Computed values

Task: estimate the DFT (r2SCAN) result for W substituting for Al at the (112)[1-10] symmetric tilt grain boundary in θ-CuAl2 (substituting on the most open Al site, one solute atom per 0.83 nm²) (remark: not checked against measurements).
Answer: ΔE_seg from a substitutional site in bulk CuAl2 (negative = attractive) -0.08 eV

Task: estimate the harmonic transition-state theory on rev-vdW-DF2 result for Sc(C2H5)Br2(a) → ScBr2(a) + C2H5(a), Al3Sc(111), Al/Sc termination (remark: this method missed its lab check on barriers).
Answer: log10 k_f(200 °C) in s⁻¹ 7.2, log10 k_f(300 °C) in s⁻¹ 8.2, log10 k_f(400 °C) in s⁻¹ 8.9 and log10(k_rev/s⁻¹) at 300 °C, per site at unit coverages 9.9

Q: What does DFT (r2SCAN) give for the interstitial O2 molecule in InGaZnO4 (amorphous) (charge -1, as a superoxide ion, with O bonded to In at 2.26 Å, and O bonded to Ga at 2.12 Å, In at 2.52 Å) (remark: a learned potential made the glass)?
A: The O–O bond length is 1.319 Å, the maximum harmonic wavenumber ν̃_max of the defect atoms, host held fixed is 1159 cm^-1 and the mean q_Bader of that O is -0.40 e.

Q: What does HISS give for an O vacancy near the interface of SiO2 on Si(110) (0.2 Å into the amorphous SiO2 from interface 1, at a site bonded to 2 Si) (remark: one site in one model; shallow levels aren't counted)?
A: The q for all E_F within the Si band gap is 0.00 e.

Q: What does r²SCAN+rVV10 give for the reaction [C4H9S]* + HfCl4 → Cl* + [C4H9S]HfCl3 at a full inhibitor layer of butanethiol (bound by BuSH → C4H9S* + ½ H2; 6.1 per nm²), less one molecule per cell, on bare cobalt(0001) (surface cell area 1.47 nm²) (remark: not checked against measurements; from a constrained structure, not a true saddle; the products lie above the transition state; the top may be a constrained point on the way into the layer)?
A: The E_TS − E(separated reactants) is 0.04 eV.

Task: estimate the B3LYP-D4/C-PCM result for aqueous Si–N bond cleavage in Si(NH2)2(OH)-NHSiH3 (Si3N4 cluster model) by H2O with the assistance of H2SO4 (explicit solvation by 3 extra waters, 1 molar etchant in preassociated form, associative channel) (remark: this method missed its lab check; probably overstates the barrier, as another protonated group would leave first; ωB97M-V's Si-N barriers are far below those from measured etch rates).
Answer: rise in G at 25 °C evaluated between the same two points as the ωB97M-V barrier 31.7 kJ/mol

Q: What does r²SCAN ΔSCF give for the nearest metal to an H on metal at interstitial H (charge -1) in In-Zn-O in the amorphous phase (In:Zn at. ratio 1:1) (remark: not checked against measurements; a learned potential made the glass; some sites include a lasting rearrangement of the glass; most sites probably have a lower form)?
A: The intersite spread in the chemical shift of the In 3d photoelectron binding energy (1σ, restricted to the 6 sites where that atom is In) is 0.35 eV.

Q: What does CCSD(T)//ωB97X-D3(BJ) give for the gas-phase DEA reaction YOF + e⁻ → YO + F⁻ (remark: not checked against measurements)?
A: The thermochemical threshold at 0 K is 2.53 eV.